[r2SCAN+rVV10] TaNbO2N2 (space group P-1), (100) surface: surface formation energy = 1.70 J/m2